At the HISS level, V_O near the a-Al2O3/a-InGa3Zn2O8 interface (interface 2, depth 1.2 Å into a-Al2O3, 3 aluminum neighbors) (remark: one site in one model; shallow levels aren't counted; a nearby site is lower; a lower state of another sort isn't counted; a lower structure may be missing) shows a lowest-formation-energy charge state across the whole amorphous InGa3Zn2O8 band gap of 2 e. According to HISS, V_O near the a-HfO2/a-InGa3Zn2O8 interface (interface 1, depth 1.0 Å into a-HfO2, 3 hafnium neighbors) (remark: one site in one model; shallow levels aren't counted; includes a wider rearrangement of the stack; a lower structure may be missing) has a lowest-formation-energy charge state across the whole amorphous InGa3Zn2O8 band gap of 2 e.